GeH4 adsorbed on amorphous Si3N4 with 4.3 NH2 and 4.3 NH per nm², coverage 0.86 per nm², intact | r2SCAN+rVV10 (remark: one small patch, and a learned potential made the glass; the surface is metastable, as it has a lower form) | shortest nonbonded distance from adsorbate Ge to surface N: 3.11 Å | largest change in Ge-H bond length on adsorption: 0.019 Å